Simulation summary

thermal ALD of Cu on Cu(111) from Cu(hfac)2, then (CH3)2NNH2, doses: 10 Pa for 2 s then 100 Pa for 10 s, with 5 s purges, hfac: hexafluoroacetylacetonate; a mean-field microkinetic model on rev-vdW-DF2 (worse than guessing on published processes) (remark: this model missed its lab check; the precursor already loosens a ligand as it lands; the model has no sink for the precursor's carbon, so any that stays limits growth; no growth of Cu; that may be false, as this functional puts deposition too far uphill); net Cu loading per cycle at T = 100 °C: 0.00 atoms/nm²